Simulation summary

* trigonal EuH₆LaNa (P3, no. 143): r2SCAN meta-GGA electrons per atom (filled shells, Eu 4f) 6.9, band centre from the valence band top (filled shells, Eu 4f) -0.10 eV, electrons per atom (filled shells, H 1s) 1.2, band centre from the valence band top (filled shells, H 1s) -4.00 eV
* monoclinic O₉SbV₃ (Cc, no. 9): r2SCAN meta-GGA electrons per atom (filled shells, O 2p) 4.8, band centre from the valence band top (filled shells, O 2p) -2.91 eV
* cubic AmCl₆Fr₂Na (Fm3̄m, no. 225): r2SCAN+rVV10 electrons per atom (filled shells, Am 6d) 1.9, electrons per atom (filled shells, Am 5f) 6.3, band centre from the valence band top (filled shells, Am 5f) -0.64 eV, electrons per atom (filled shells, Cl 3p) 5.5, band centre from the valence band top (filled shells, Cl 3p) -2.54 eV
* triclinic GeLaMnO₅ (P1̄, no. 2): r2SCAN+U electrons per atom (filled shells, La 5d) 1.1, band centre from the valence band top (filled shells, La 5d) -3.63 eV, electrons per atom (filled shells, La 4f) 0.2, band centre from the valence band top (filled shells, La 4f) -2.62 eV, electrons per atom (filled shells, Mn 3d) 4.9, band centre from the valence band top (filled shells, Mn 3d) -3.45 eV
* tetragonal Ga₄IrSr₂Zn₃ (P4̄m2, no. 115): r2SCAN meta-GGA electrons per atom (filled shells, Ga 4p) 2.8, band centre from the Fermi level (filled shells, Ga 4p) -2.75 eV
* orthorhombic BiLaSe₃ (Pnma, no. 62): r2SCAN+rVV10 electrons per atom (filled shells, La 5d) 1.8, electrons per atom (filled shells, La 4f) 0.2, band centre from the valence band top (filled shells, La 4f) -1.55 eV, electrons per atom (filled shells, Bi 6s) 2.0, band centre from the valence band top (filled shells, Bi 6s) -10.27 eV, electrons per atom (filled shells, Bi 6p) 2.2
* hexagonal copper(III) fluoride (P6₃22, no. 182): r2SCAN meta-GGA electrons per atom (filled shells, Cu 3d) 8.7, band centre from the valence band top (filled shells, Cu 3d) -3.19 eV, electrons per atom (filled shells, F 2p) 5.6, band centre from the valence band top (filled shells, F 2p) -2.11 eV
* hexagonal CHfTeZr (P6₃mc, no. 186): r2SCAN meta-GGA electrons per atom (filled shells, Hf 5d) 3.0, electrons per atom (filled shells, Zr 4d) 3.0, electrons per atom (filled shells, C 2p) 3.3, band centre from the Fermi level (filled shells, C 2p) -3.62 eV, electrons per atom (filled shells, Te 5s) 1.6, band centre from the Fermi level (filled shells, Te 5s) -12.65 eV
* hexagonal Ba₅Ga₅Sb (P6̄m2, no. 187): r2SCAN meta-GGA electrons per atom (filled shells, Ba 5p) 5.9, band centre from the Fermi level (filled shells, Ba 5p) -14.54 eV, electrons per atom (filled shells, Ga 4s) 1.3, band centre from the Fermi level (filled shells, Ga 4s) -6.09 eV, electrons per atom (filled shells, Ga 4p) 2.6, electrons per atom (filled shells, Sb 5s) 1.8
* orthorhombic In₅Ir₂Y (Immm, no. 71): r2SCAN meta-GGA electrons per atom (filled shells, In 5p) 2.1, band centre from the Fermi level (filled shells, In 5p) -3.72 eV
* Cs2HgI4 (P21/m): r2SCAN+rVV10 electrons per atom (filled shells, Cs 5p) 6.0, band centre from the valence band top (filled shells, Cs 5p) -7.56 eV, electrons per atom (filled shells, Hg 5d) 10, band centre from the valence band top (filled shells, Hg 5d) -6.15 eV, electrons per atom (filled shells, I 5p) 5.6, band centre from the valence band top (filled shells, I 5p) -1.23 eV
* triclinic BrF₃FrSb (P1̄, no. 2): r2SCAN meta-GGA electrons per atom (filled shells, F 2p) 5.6, band centre from the valence band top (filled shells, F 2p) -3.92 eV
* Zr2CuGa2 (P4/mbm): r2SCAN meta-GGA electrons per atom (filled shells, Ga 4p) 2.5, band centre from the Fermi level (filled shells, Ga 4p) -2.84 eV
* Rb3CeSc3Se8 (R-3m): r2SCAN+rVV10 electrons per atom (filled shells, Rb 4p) 6.0, band centre from the valence band top (filled shells, Rb 4p) -10.65 eV, electrons per atom (filled shells, Ce 5d) 2.2, electrons per atom (filled shells, Ce 4f) 1.0, band centre from the valence band top (filled shells, Ce 4f) -0.65 eV, electrons per atom (filled shells, Sc 3d) 1.6
* tetragonal Cu₂LaZn₉ (I4₁/amd, no. 141): r2SCAN meta-GGA electrons per atom (filled shells, Zn 3d) 10, band centre from the Fermi level (filled shells, Zn 3d) -7.52 eV
* orthorhombic AlLiMg₂S₄ (Pmn2₁, no. 31): r2SCAN meta-GGA electrons per atom (filled shells, Al 3p) 1.6, electrons per atom (filled shells, S 3p) 5.2, band centre from the valence band top (filled shells, S 3p) -1.38 eV
* monoclinic C₈H₆Cl₂HgN₄ (P2/c, no. 13): r2SCAN+rVV10 electrons per atom (filled shells, H 1s) 0.7, band centre from the valence band top (filled shells, H 1s) -6.15 eV, electrons per atom (filled shells, Cl 3p) 5.6, band centre from the valence band top (filled shells, Cl 3p) -1.46 eV
* rhombohedral AgBa₂Si (R3m, no. 160): r2SCAN+rVV10 electrons per atom (filled shells, Ba 5p) 6.0, band centre from the Fermi level (filled shells, Ba 5p) -14.26 eV, electrons per atom (filled shells, Ag 4d) 9.8, band centre from the Fermi level (filled shells, Ag 4d) -5.22 eV, electrons per atom (filled shells, Si 3p) 4.0, band centre from the Fermi level (filled shells, Si 3p) -1.68 eV
* ScHCl (R-3m): r2SCAN+rVV10 electrons per atom (filled shells, Sc 3d) 1.8, band centre from the Fermi level (filled shells, Sc 3d) -3.88 eV, electrons per atom (filled shells, H 1s) 1.2, band centre from the Fermi level (filled shells, H 1s) -6.52 eV, electrons per atom (filled shells, Cl 3p) 5.4, band centre from the Fermi level (filled shells, Cl 3p) -6.13 eV
* tetragonal Nb₂RuTa (P4/mmm, no. 123): r2SCAN meta-GGA electrons per atom (filled shells, Ta 5d) 4.0, band centre from the Fermi level (filled shells, Ta 5d) -2.07 eV, electrons per atom (filled shells, Nb 4d) 4.1, band centre from the Fermi level (filled shells, Nb 4d) -2.52 eV, electrons per atom (filled shells, Ru 4d) 7.3, band centre from the Fermi level (filled shells, Ru 4d) -3.08 eV
* tetragonal Sn₂TbZn (P4/nmm, no. 129): r2SCAN meta-GGA electrons per atom (filled shells, Tb 5d) 2.5, band centre from the Fermi level (filled shells, Tb 5d) -2.32 eV, electrons per atom (filled shells, Zn 3d) 10, band centre from the Fermi level (filled shells, Zn 3d) -7.74 eV, electrons per atom (filled shells, Sn 5s) 1.5, band centre from the Fermi level (filled shells, Sn 5s) -7.35 eV
* triclinic C₁₃H₃BBr₆F₂N₂S (P1̄, no. 2): r2SCAN+rVV10 electrons per atom (filled shells, C 2p) 2.6, band centre from the valence band top (filled shells, C 2p) -5.45 eV, electrons per atom (filled shells, H 1s) 0.7, band centre from the valence band top (filled shells, H 1s) -6.98 eV, electrons per atom (filled shells, B 2p) 1.1, band centre from the valence band top (filled shells, B 2p) -7.33 eV
* La3Ga3Al8 (Immm): r2SCAN meta-GGA electrons per atom (filled shells, La 5d) 2.4, band centre from the Fermi level (filled shells, La 5d) -2.45 eV, electrons per atom (filled shells, La 4f) 0.2, band centre from the Fermi level (filled shells, La 4f) -1.55 eV, electrons per atom (filled shells, Ga 4s) 1.1, band centre from the Fermi level (filled shells, Ga 4s) -6.18 eV
* triclinic C₁₈H₂₄CuN₂O₁₆S₂ (P1̄, no. 2): r2SCAN+rVV10 electrons per atom (filled shells, N 2p) 3.8, band centre from the valence band top (filled shells, N 2p) -5.21 eV, electrons per atom (filled shells, H 1s) 0.5, band centre from the valence band top (filled shells, H 1s) -6.84 eV, electrons per atom (filled shells, Cu 3d) 9.2, band centre from the valence band top (filled shells, Cu 3d) -1.87 eV